First-principles data

At the HSE06+BSE level, Cs2RbGaF6 in C2/m shows a binding energy of the lowest direct exciton of 1.715 eV, an energy of the lowest bright exciton of 7.333 eV and a refractive index at 589 nm with excitons of 1.561.